orthorhombic BaSrMgP2 in No. 36
functional: r2SCAN and r2SCAN+rVV10
electronic permittivity: 7.21
ionic permittivity: 7.57
refractive index: 2.69
birefringence: 0.028
reflectance below the gap: 0.209
electronic polarisability: 22.8 Å³ per formula unit

tetragonal CaCuRhF6 in No. 102
functional: DFT-r2SCAN
electronic permittivity: 6.77
ionic permittivity: 3.67
refractive index: 2.60
birefringence: 0.327
reflectance below the gap: 0.198
electronic polarisability: 19.0 Å³ per formula unit

monoclinic Na3GdBr6 in No. 14
functional: DFT-HSE06
electronic permittivity: 3.06
refractive index: 1.75
birefringence: 0.012
reflectance below the gap: 0.074
electronic polarisability: 28.1 Å³ per formula unit

tetragonal PrBi2O4I in No. 123
functional: DFT-HSE06
electronic permittivity: 5.76
refractive index: 2.40
birefringence: 0.219
reflectance below the gap: 0.169
electronic polarisability: 22.8 Å³ per formula unit